{"compound": "3C-silicon carbide", "system": "manganese-for-silicon substitution, 3C polytype, charge -2, spin 5/2, about Td symmetry, nucleus: C with 4 Si at 1.87 to 1.90 Å, 4.78 Å from the atom with the most spin, mean of 12 alike", "method": "r2SCAN on HSE06 geometries", "net spin on the atom (in its Voronoi cell) [electrons]": 0.009}
{"compound": "HfO2", "space_group": "Pca21", "system": "La on Hf's site next to Y on Hf's site, charge -1, spin 1/2, about C1 symmetry, nucleus: Hf with 7 O at 2.04 to 2.25 Å, 4.07 Å from the atom with the most spin", "method": "DFT-HSE06", "remark": "this charge is never the stable one; the electron may be partly the host's own", "net spin on the atom (in its Voronoi cell) [electrons]": 0.008, "net p spin on the atom (in its PAW sphere) [electrons]": 0.002, "net d spin on the atom (in its PAW sphere) [electrons]": 0.004}